First-principles data

When the zirconium titanium molybdenum silicide ZrTiMo2Si2 (#31) is calculated with vdW-DF-cx, the near-Fermi-level density of states (DOS, window half-width ≈ 0.4 eV) is 0.518 states/eV per atom.
We ran DFT (PBEsol) on Cd6Sn2S7Se (#156) and found that its ΔEf is -0.48 eV atom⁻¹.
We ran DSH on C6H15N3O7 (#4) (at 1.5 GPa) and found that its theoretical lowest direct bandgap is 8.597 eV.
When C4H4S2 (#4) is calculated with rVV10, the atomic volume is 13.8 Å^3/atom.
When Mn4CoPtNi4 intermetallic (#83) is calculated with r²SCAN+rVV10 (remark: not the ground state; doubtful: it relaxed to a cell whose proportions differ from the given one's by over 8%), the near-Fermi-level density of states (DOS, window half-width ≈ 0.2 eV) is 0.485 states/eV per atom, the spin polarisation of the electronic states near the Fermi level is -43.08 %, the maximum local spin moment is 3.766 μ_B and the orbital magnetic moment of the most magnetic element is 0.011 μ_B.
We ran LAK on Ga2PdCo2IrMn2 (#115) (remark: doubtful: it includes the strain energy of another functional's geometry) and found that its ΔEf is -0.39 eV atom⁻¹.
When SnHf3S7Se (#156) is calculated with TASK, the mh* (harmonic average over directions) is 0.370 m_0.
When ε-In2S3 (+1% uniaxial strain along [11-20], other dimensions held) is calculated with PET-OMAD-S (machine-learned potential), the strain energy is 0.821 meV atom⁻¹ and the uniaxial tensile stress (negative in compression) is 1.188 GPa.
We ran LDA+U on the cesium niobium oxide Cs3NbO4 (#44) (remark: doubtful) and found that its mh* (harmonic average over directions) is 4.870 m_0.
We ran DFT-LDA on W5Co intermetallic (#65) and found that its near-Fermi-level density of states (DOS, window half-width ≈ 0.2 eV) is 0.917 states/eV per atom, its spin polarisation of the electronic states near the Fermi level is -32.80 % and its maximum local spin moment is 1.031 μ_B.
When GeCl3 (R-3) (at 3 GPa) is calculated with PBEsol0 (remark: doubtful: the result may owe much to the strain of another method's geometry), the reflectivity R(λ = 589 nm) is 8.845 %, the refractive index at a wavelength of 589 nm is 1.847, the refractive index at a wavelength of 193 nm is 2.168 and the extinction coefficient k at 193 nm is 0.300.
When the neptunium selenide Np2Se5 (#137) is calculated with HISS (remark: doubtful: the k-mesh, or the interpolation on it, may be too coarse), the maximum local spin moment is 3.681 μ_B.